DFT results

## Sr-doped polar orthorhombic Hf₀.₅Zr₀.₅O₂ (Pca2₁) with Sr on 3.12% of cation sites and charge-compensating vacancies on 1.56% of O sites, epitaxially strained to the (001) plane of the polar phase at -3% biaxial strain, in its own lowest-energy orientation, single Zr₁₆Hf₁₅SrO₆₃ SQS
r2SCAN+rVV10 results
average effective coordination number of Sr: 6.2
average bond distance of Sr to its bonded neighbors: 2.435 Å
average effective coordination number of Hf: 6.7
average bond distance of Hf to its bonded neighbors: 2.120 Å
average effective coordination number of Zr: 6.6
average bond distance of Zr to its bonded neighbors: 2.134 Å

## polar orthorhombic (Pca21) ZrO2 with Sr on 3.12% of the cation sites, compensating vacancies on 1.56% of the O sites and uncompensated vacancies on 3.12% of the O sites, stress-free, one quasi-random Zr31SrO61 cell
r2SCAN+rVV10 results
average effective coordination number of Sr: 6.2
average bond distance of Sr to its bonded neighbors: 2.443 Å
average effective coordination number of Zr: 6.4
average bond distance of Zr to its bonded neighbors: 2.140 Å
average effective coordination number of O: 3.3
average bond distance of O to its bonded neighbors: 2.142 Å

## Sr,Nb co-doped antipolar orthorhombic Pbca Hf₀.₅Zr₀.₅O₂ with 6.25% Sr and 12.5% Nb on the cation sites, fully relaxed, single Hf₁₃Zr₁₃Nb₄Sr₂O₆₄ SQS
r2SCAN+rVV10 results
average effective coordination number of Sr: 6.8
average bond distance of Sr to its bonded neighbors: 2.392 Å
average effective coordination number of O: 3.3
average bond distance of O to its bonded neighbors: 2.126 Å